{"formula": "IGZO", "sg": "P2/m", "case": "titanium-for-gallium substitution, Ga and Zn ordered in rows, charge +1, atom: Zn with 5 O at 1.95 to 2.46 Å, 3.3 Å from the defect", "xc": "r2SCAN meta-GGA", "Bader charge of Zn (ground state) [e]": 1.32, "change in the Bader charge of Zn (from the perfect crystal) [e]": -0.01}